Calculated properties

Crystal & Space group & Functional & Elastic stiffness constant C11 [GPa] & Elastic stiffness constant C12 [GPa] & Elastic stiffness constant C13 [GPa] & Elastic stiffness constant C22 [GPa] & Elastic stiffness constant C23 [GPa] & Elastic stiffness constant C33 [GPa] \\
\hline
Ta2Rh4Zn3 & C2/m & r2SCAN & 321 & 209 & 143 & 259 & 157 & 308 \\